Within phonons alone in r²SCAN, at 300 K, DyMgPdAg [F-43m, No. 216] is found to have a mean free path of electrons at 300 K in r2SCAN of 5.0 nm. HfTi2C3 [P-3m1] was studied in phonons alone in r²SCAN, at 300 K, where its mean free path of electrons at 300 K in r2SCAN equals 20.9 nm. Within phonons alone in r²SCAN, at 300 K, CsTi6Ge6Te6 [Fmmm, No. 69] is found to have a mean free path of electrons at 300 K in r2SCAN of 12.2 nm. Within phonons alone in r²SCAN, at 300 K, Ba12PdAu6 [R-3, No. 148] is found to have a mean free path of electrons at 300 K in r2SCAN of 3.0 nm. NiCu4Al5 [C2/m, No. 12] was studied in phonons alone in r²SCAN, at 300 K, where its mean free path of electrons at 300 K in r2SCAN equals 22.1 nm. Within phonons alone in r²SCAN, at 300 K, Zr2BeBN [P63/mmc] is found to have a mean free path of electrons at 300 K in r2SCAN of 19.5 nm. Within phonons alone in r²SCAN, at 300 K, CrB-type vanadium monoboride [Cmcm, No. 63] is found to have a mean free path of electrons at 300 K in r2SCAN of 14.6 nm. Within phonons alone in r²SCAN, at 300 K, Zr5Zn2 [I4/mmm] is found to have a mean free path of electrons at 300 K in r2SCAN of 2.1 nm. Tb2GeH3 [Cmcm] was studied in phonons alone in r²SCAN, at 300 K, where its mean free path of electrons at 300 K in r2SCAN equals 7.0 nm. Ni3InGa2 [P6/mmm, No. 191] was studied in phonons alone in r²SCAN, at 300 K, where its mean free path of electrons at 300 K in r2SCAN equals 16.8 nm. Within phonons alone in r²SCAN, at 300 K, Tc3N [P-6m2, No. 187] is found to have a mean free path of electrons at 300 K in r2SCAN of 5.7 nm. Within phonons alone in r²SCAN, at 300 K, ScTiB4 [P6/mmm, No. 191] is found to have a mean free path of electrons at 300 K in r2SCAN of 17.2 nm. Pd3PtHg4 [I4/mmm, No. 139] was studied in phonons alone in r²SCAN, at 300 K, where its mean free path of electrons at 300 K in r2SCAN equals 30.7 nm. Within phonons alone in r²SCAN, at 300 K, Sc11Rh4Al9 [Cmmm, No. 65] is found to have a mean free path of electrons at 300 K in r2SCAN of 6.2 nm. hexagonal Laves phase WBe2 was studied in phonons alone in r²SCAN, at 300 K, where its mean free path of electrons at 300 K in r2SCAN equals 6.4 nm. cubic BaNbO3 was studied in phonons alone in r²SCAN, at 300 K, where its mean free path of electrons at 300 K in r2SCAN equals 16.0 nm.